First-principles data

cubic BaNbO₃
functional: PBEsol
spectral reflectance at 589 nm: 5.627 %
n at 589 nm: 0.666
extinction coefficient k at 589 nm: 0.218
n at 193 nm: 1.781
extinction coefficient k at 193 nm: 0.464

SnZnSe2 in Pmmn
functional: r2SCAN
spectral reflectance at 589 nm: 45.60 %
n at 589 nm: 4.047
n at 193 nm: 1.797
extinction coefficient k at 193 nm: 1.804

GaAsTe₂ in R3̄m, #166
functional: LDA
spectral reflectance at 589 nm: 83.82 %
n at 589 nm: 1.989
extinction coefficient k at 589 nm: 6.344
n at 193 nm: 1.815
extinction coefficient k at 193 nm: 1.750

KNaLi2Se2 in P4mm
functional: HSE06+BSE
spectral reflectance at 589 nm: 17.68 %
n at 589 nm: 2.451

tin(IV) selenide in P6₃/mmc, #194
functional: HLE17
spectral reflectance at 589 nm: 26.11 %
n at 589 nm: 1.948
n at 193 nm: 1.096
extinction coefficient k at 193 nm: 2.577
measured: SnSe2 (P-3m1): refractive index = 3.26 (in the basal plane)

SrNbO₃ in R3̄c, #167
functional: TASK
spectral reflectance at 589 nm: 79.24 %
n at 589 nm: 0.140
extinction coefficient k at 589 nm: 1.181
n at 193 nm: 2.331
extinction coefficient k at 193 nm: 0.970